Simulation summary

| formula | theory | remark | energy barrier for the exchange mechanism with a surface atom [eV] |
|---|---|---|---|
| isolated Cu adatom on Ta(110) with 25% Sb in the top layer | DFT-PBEsol | not checked against measurements; the adatom is metastable, as it's lower once it enters or rearranges the surface; probably depends on the cell's size; the added element's arrangement is assumed | 0.723 |